crystal	symmetry	system	theory	ΔE vs. the undeformed cell [meV/atom]	average in-plane stress (tensile positive) [GPa]
rhombohedral ordered NiGe₀.₂₅Si₀.₇₅	R3	-3% biaxial strain in the (0001) plane	PET-OMat-S (machine-learned potential)	12.34	-5.535